{"formula": "clean AlN(10-10)", "case": "ordered monolayer of the phosphonic acid C4H11O3P (R-PO(OH)2 → RPO3H* + H*, R = butyl, H* on a surface anion), 3.24 molecules per nm², 1 per cell", "xc": "r²SCAN+rVV10 on rev-vdW-DF2 geometries", "remark": "not checked against measurements; protons moved, so the layer isn't quite the equation's product", "reaction energy per molecule relative to the uncoated surface and gas-phase molecules (negative = favorable) [eV]": -7.21}
{"formula": "clean TiN(100)", "case": "ordered monolayer of the alkyne C20H38 (R-C≡CH → RCC* + ½ H2, R = octadecyl), 3.2 molecules per nm², 2 per cell", "xc": "BEEF-vdW on rev-vdW-DF2 geometries", "remark": "this kind of calculation missed its lab check; such changes were mostly too negative", "overlayer-induced change in work function ΔW [eV]": 0.83}
{"formula": "process S(O)2(OH)(OOH) + Si2H6 → H2SO4 + SiH2(OH)(SiH3) in the aqueous phase", "case": "undissociated molecules at 1 mol/L in pure water, no explicit solvent", "xc": "PBE0-D3(BJ)/SMD//B3LYP-D4", "remark": "checked against only a few measurements", "change in Gibbs energy on reaction at 25 °C [kJ/mol]": -421.3}
{"formula": "alpha-quartz SiO2", "sg": "P3221", "case": "C on Si's site next to interstitial H, net spin 0 μB at charge +1 and 1 μB at charge 0, in a metastable form at charge +1", "xc": "r2SCAN meta-GGA", "remark": "it has rearranged away from the named sites; one charge is never the lowest (negative U); one vibration describes it poorly; such barriers missed their lab check, and real ones can be far lower", "Marcus electron-capture barrier, q = +1 [eV]": 0.01, "height of the crossing point above the initial-state minimum in the configuration coordinate diagram, hole capture at q = 0 [eV]": 0.37, "E_b (Marcus), hole capture, q = 0 [eV]": 0.30}
{"formula": "Zr2Al2O7 glass", "case": "reaction Zr-O + HBr → Zr-Br + H-O of one molecule with one Zr-O bond, at one 2.19 Å bond picked as typical, with the attacked Zr bonded to 7 O, and the leaving O to 1 Al and 3 Zr at angles of 101°, 105° and 114° to the bond, before the molecule comes", "xc": "r²SCAN+rVV10", "remark": "a learned potential made the glass", "Bader charge on Zr at the site of attack [e]": 2.66, "AIM charge on the departing oxygen atom [e]": -1.44}
{"formula": "c-HfO2 (100) slab in vacuum (Fm-3m, 6 cation layers)", "case": "with 1 H2O taken up on each face per 25 Å² cell", "xc": "LDA on r²SCAN+rVV10 geometries", "remark": "the same calculation in r2SCAN+rVV10 missed its lab check; the film left that phase as it relaxed, and what it became depends on the search; the bare film was held to its symmetry", "average adsorption energy E_ads per H2O molecule, referenced to the clean slab (negative if favourable) [eV]": -4.462}
{"formula": "amorphous multicomponent oxide with In, Ga and Zn cations in a mole ratio of 1:3:6", "case": "Zn atom (bonded to 4 O; 2.74 Å from the defect) at interstitial H (charge -1; as H on metal; nearest metals Zn at 1.6 Å, Zn at 1.9 Å, Zn at 2.7 Å, Ga at 2.9 Å and Zn at 3.3 Å)", "xc": "HSE06 on r²SCAN geometries", "remark": "such values missed their lab check; a learned potential made the glass; usually not the lowest form at this charge; includes a lasting rearrangement of the glass", "⁶⁷Zn quadrupole coupling constant (C_Q) [MHz]": 19.3}
{"formula": "wurtzite AlN co-doped with Mg (37.5% of cation sites) and Mo (12.5% of cation sites)", "case": "stress-free, one quasi-random Al24Mg18Mo6N48 cell, uniform polarization reversal through the layered hexagonal structure", "xc": "GGA-PBEsol", "remark": "not checked against measurements; an electronic state is unsure; a structure has almost no gap, so the k-mesh may be too coarse; a structure wasn't relaxed in its final electronic state; sensitive to the k-mesh or electronic state", "activation barrier for ferroelectric switching [meV per formula unit]": 26.1, "energy of the switched state referenced to the as-built state, dopants staying on the same sites [meV per formula unit]": 23.3}